DFT results

Ba₂P₇I [P2₁/m]
functional: r2SCAN
E_form: -0.88 eV per atom

La3Co2Ga3 [Cmcm], double counting: fixed, bands: r2scan, kelvin: 600
functional: r2SCAN+DMFT at 600 K with a fixed double counting, paramagnetic
DMFT gap in the paramagnetic phase: 0.0 eV
effective mass enhancement from dynamical mean-field theory: 1.50
γ per formula unit (DMFT): 28.3 mJ/(mol K²)
max. long-lived local moment mz (DMFT, PM phase): 0.48 Bohr magnetons
maximum DMFT instantaneous local moment √⟨m_z²⟩: 1.51 Bohr magnetons

AlLiRb₂F₆ [Fm3̄m]
functional: AFQMC on the volume (against r2SCAN)
relative AFQMC correction to the equilibrium volume: -1.5 %

Cs₃SbS₃ [P2₁3]
functional: r2SCAN+rVV10
magnetic moment: 0.00 μ_B/atom

BeZnTe₂ [P4̄m2]
functional: r2SCAN
E_form: -0.50 eV per atom

Na2Sn2S3 [C2/m], (001) surface
functional: r2SCAN+rVV10
surface energy: 0.15 J/m2

ferropseudobrookite (Ti₂FeO₅), transition: Néel
functional: HSE06 fit to orders
mean-field T_N from exchange constants fitted to magnetic orderings in HSE06: 63 K
Curie-Weiss temperature from HSE06 energy mapping: -54 K

Ni₂TaTe₃ [P2₁/m]
functional: r2SCAN+rVV10
bulk modulus: 38 GPa

FeKF₄ [Cmcm]
functional: r2SCAN+U
rigidity modulus: 26 GPa
Young's modulus E: 65 GPa

Ba2AgAu2 [C2/m], (20-1) surface
functional: r2SCAN
work function φ: 2.16 eV

Pt₂CsS₃ [R3̄m]
functional: r2SCAN+rVV10
bulk modulus: 39 GPa

Ac₂C₂Te [C2/c]
functional: r2SCAN
rigidity modulus: 27 GPa
Young's modulus E: 71 GPa